Calculated properties

- Si(100)-(2×1) slab with one OH at the same end of every dimer in a row and one H at the opposite end, Si atom (in SiH2; bonded to 2 H, and to O and Si of the surface) of reacted SiH2 (turned into H3OSi (with OH from the slab, on Si)), θ = 0.85 nm⁻²: HSE06 ΔSCF on r²SCAN+rVV10 geometries (remark: its lab check passed, but had no case like this; the surface is metastable, as it has a lower form; other products may be lower) binding energy Eb of the silicon 2p3/2 level with respect to the vacuum level of the surface without adsorbates (calibrated to one measured line) 105.08 eV, Si 2p3/2 chemical shift referenced to the substrate's own Si 2p3/2 line 1.40 eV
- (0001) surface of β-Si3N4 with OH and NH coverages of 6.0 and 6.0 nm⁻², Si atom (bonded to 3 Cl and Si, and to O of the surface) of intact adsorbed Si2Cl6, θ = 0.67 nm⁻²: r²SCAN ΔSCF on r²SCAN+rVV10 geometries (remark: its lab check passed, but had no case like this; the surface is metastable, as it has a lower form; partly dissociated, with a bond stretched by over 18%; a bond of the surface opens) binding energy Eb of the silicon 2p3/2 level with respect to the vacuum level of the surface without adsorbates (calibrated to one measured line) 108.19 eV, Si 2p3/2 chemical shift referenced to the substrate's own Si 2p3/2 line 1.10 eV, Si 2p3/2 initial-state shift vs. the substrate line 1.12 eV, ΔBE_final(Si 2p3/2) vs. substrate peak -0.02 eV
- surface-fluorinated monoclinic HfO2(001) bearing 7.6 bridging fluorine atoms per square nanometer, Si atom (in C6H15O3Si; bonded to 3 O, and to O of the surface) of reacted Si(OEt)4 (split into C6H15O3Si (on Hf and O) and C2H5O (on Hf)), θ = 0.95 nm⁻²: HSE06 ΔSCF on r²SCAN+rVV10 geometries (remark: its lab check passed, but had no case like this; one of several forms of this termination; the surface is metastable, as it has a lower form; other products may be lower) binding energy Eb of the silicon 2p3/2 level with respect to the vacuum level of the surface without adsorbates (calibrated to one measured line) 108.48 eV
- amorphous SiO2 bearing 4.1 OH groups per square nanometer, Si atom (in C2H5OSi; bonded to O, and to 3 O of the surface) of the adsorbed product of the step O-H* + (O)2Si(OEt)2* → (O)3Si(OEt)* + EtOH (earlier: Si(OEt)4 binds at O-H and loses OEt as EtOH, then the grafted group loses OEt as EtOH to another O-H), θ = 0.69 nm⁻²: r²SCAN ΔSCF on r²SCAN+rVV10 geometries (remark: its lab check passed, but had no case like this; one small patch, and a learned potential made the glass; the surface is metastable, as it has a lower form; the product may have lower forms) binding energy Eb of the silicon 2p3/2 level with respect to the vacuum level of the surface without adsorbates (calibrated to one measured line) 108.78 eV, Si 2p3/2 chemical shift referenced to the substrate's own Si 2p3/2 line -0.08 eV, Si 2p3/2 initial-state shift vs. the substrate line -0.19 eV, ΔBE_final(Si 2p3/2) vs. substrate peak 0.11 eV